Calculated properties

| crystal | symmetry | functional | Θ_D (elastic) [K] |
|---|---|---|---|
| InGa3AsSb3 | No. 38 | MACE-MPA-0 (machine-learned potential) | 226.8 |
| HfMnCoPt | No. 47 | LDA | 322.3 |
| ReO3-type titanium trifluoride | - | r2SCAN | 498.7 |
| rocksalt plutonium arsenide | - | LDA | 247.2 |
| Pt10GaPb | Pmmm | r2SCAN | 209.6 |
| zirconium(IV) nitride (Zr3N4) | No. 62 | PBEsol | 561.0 |
| WMn2Ge | No. 123 | PBEsol | 424.8 |
| TiNi2Au | P4/mmm | PBEsol | 333.2 |
| L21 Co2FeSi | - | BEEF-vdW | 518.4 |
| Zr2BiAs | No. 166 | AM05 | 287.2 |
| RhAgPtNiAl4 | No. 47 | PBEsol | 327.4 |
| Fe6IrAl | No. 166 | r2SCAN | 406.8 |